the [Cu(OH)4]²⁻ anion in water (square planar, doublet) was studied in ωB97M-V/SMD//B3LYP-D4 with no outer waters, where its Wiberg bond order from Cu to hydroxide equals 0.25.